First-principles data

| Formula | Space group | Method | Calculated band gap Eg [eV] |
|---|---|---|---|
| Ca2ThF6 | P63/mmc | DD-r2SCANH with spin-orbit coupling | 2.7 |